Computed values

Formula, Symmetry, Case, Method, Remark, Result
pristine Rh(111), -, "surface Rh atom (bonded to 9 Rh, and to C and Co of the adsorbate; 0.2 Å above the adsorbate-free surface's top heavy atom; one of 2 alike) beside reacted Co(CO)3(NO) (split into C2CoNO3 (on Rh) and CO (on Rh)), areal coverage of 1.01 per square nanometer", r2SCAN on r2SCAN+rVV10 geometries, other products may be lower, atoms-in-molecules (AIM) charge on Rh in the ground state 0.01 e; Bader charge of Rh with the core hole (hole charge included) -0.10 e
Rh adatom on free-standing tetravacancy graphene (missing one C and its 3 nearest neighbours), -, at its adsorption site, r2SCAN+rVV10, -, electrons lost by Rh according to Bader charge analysis 0.52 e; shortest Rh-C distance 2.03 Å
"one Rh atom on free-standing monolayer h-BN with a single B vacancy, at 4% biaxial tension", -, where it lands, r2SCAN+rVV10, -, electrons lost by Rh according to Bader charge analysis 0.89 e; Hirshfeld magnetic moment of Rh 0.00 Bohr magnetons; total magnetic moment 0 Bohr magnetons; shortest Rh-N distance 1.91 Å
W, #229, Rh substituting for W at the unstable stacking fault for 1/2[1-11] slip on (110), DFT-r2SCAN, -, "net atomic charge of Rh from Bader analysis, site nearest the fault plane -0.86 e; distance between rhodium and its closest atom, for Rh on the site nearest the fault plane 2.67 Å; net atomic charge of Rh from Bader analysis, far from the fault -0.85 e; shortest interatomic distance to Rh at a site far from the fault 2.766 Å; V_rel (far from the fault) -1.6 Å3"
Rh single atom on a free-standing 1H-WS2 monolayer with a single O-for-S substitution in the top S layer, -, "adatom arriving from the upper side, at its relaxed position", r2SCAN+rVV10, -, electrons lost by Rh according to Bader charge analysis 0.33 e; Hirshfeld magnetic moment of Rh 0.90 Bohr magnetons; total magnetic moment 1 Bohr magnetons; shortest Rh-S distance 2.25 Å; shortest Rh-O distance 2.27 Å; shortest Rh-W distance 2.68 Å